First-principles data

According to r2SCAN+SOC, LaY2NO2 in P-3m1 (on the lattice of LaSc2NO2) has a theoretical bandgap of 0.00 eV.

According to DFT (r2SCAN), KNaMg2Bi2 in P4mm has a theoretical minimum direct band gap of 0.729 eV.

At the DFT (PBEsol) level, In₃NP₂ in C222 shows a lowest Γ-point phonon frequency excluding acoustic modes (imaginary reported as negative) of 60.72 cm^-1.

According to HSEsol, ScRuGa intermetallic in Cmcm has a theoretical bandgap of 0.00 eV.

According to DFT (r2SCAN), CrCo₄ intermetallic in I4/m (remark: doubtful) has an average volume per atom of 11.2 Å³/atom.

According to DFT (r2SCAN), Mg₂CdBN₃ in P6₃/mmc has a lowest Γ-point phonon frequency excluding acoustic modes (imaginary reported as negative) of 38.02 cm^-1.

At the hybrid DFT (HSE06) level, ordered Zn₀.₅Hg₀.₅C₂N₂Se₁.₅S₀.₅ in P1 shows a theoretical minimum direct band gap of 3.715 eV.

According to DFT (r2SCAN), Au₇Pt intermetallic in Fm3̄m has a DOS near EF (about ±0.2 eV) of 0.285 states/eV per atom.

At the r2SCAN+rVV10 level, Ba2AgAsO6 in I4/m shows an electron band mass of 2.47 m_e.

According to PBEsol+U, ErIrSi₃ (erbium iridium silicide) in I4mm has a net spin moment of 0.47 μB/atom.

According to DFT (r2SCAN), ordered Si₀.₅Ge₀.₁₂₅Sn₀.₃₇₅ in Pmm2 (at 0.5 GPa) (remark: without LO-TO splitting) has a maximum zone-center phonon frequency (no LO-TO splitting) of 434 cm^-1.

At the hybrid DFT (HSE06) level, CsCdTlF₄ (cesium cadmium thallium fluoride) in I4mm (on the lattice of CsMgTlF4) shows a theoretical bandgap of 4.83 eV.